{"compound": "GeZnO2", "space_group": "P4mm", "method": "rev-vdW-DF2", "calculated smallest valence-to-conduction band gap at the same k-point [eV]": 1.948}
{"compound": "cubic double perovskite Sr2AlSbO6", "system": "under 20 GPa pressure", "method": "PBE+D4", "calculated smallest valence-to-conduction band gap at the same k-point [eV]": 3.232}
{"compound": "WMoO6", "space_group": "P4cc", "system": "+1% equibiaxial strain in (110)", "method": "revPBE", "calculated smallest valence-to-conduction band gap at the same k-point [eV]": 0.479}
{"compound": "PbZnSe2", "space_group": "P3m1", "method": "PBE0@PBE", "calculated smallest valence-to-conduction band gap at the same k-point [eV]": 2.482}